DFT results

Sc2BiFeO6 (Cm), +2% biaxial strain in the (001) plane
functional: LAK
net spin moment: 0.50 μ_B/atom